CuAu-ordered Ga2PAs (P-4m2) / PBEsol+D3(BJ) / Θ_D (elastic): 374.1 K
LaScAl2O6 (P4/mmm), 1 + 1 superlattice / PBEsol / Θ_D (elastic): 737.0 K
Ta₂ZrNbSi₃Ge (Pm), 1/1 SL / MACE-MPA-0 (machine-learned potential) / Θ_D (elastic): 355.4 K
NbWGe₂Si₂ (Cmmm) / PET-OMat-S (machine-learned potential) / Θ_D (elastic): 503.1 K
ordered Hf₀.₂₅Zr₀.₂₅Ti₀.₅Si₀.₅Ge₀.₅ (Pm), 1/1 SL / PET-MAD-S 1.6 (machine-learned potential) / Θ_D (elastic): 434.2 K
ordered MgTe₀.₅Se₀.₅ (P4/mmm), 1/1 SL / PBE / Θ_D (elastic): 320.9 K
Pd₂NiPtGe₄ (Pm), 1/1 SL / MACE-MPA-0 (machine-learned potential) / Θ_D (elastic): 281.3 K
TiPtSiGe (Pm), 1/1 SL / PET-OMAD-S (machine-learned potential) / Θ_D (elastic): 314.6 K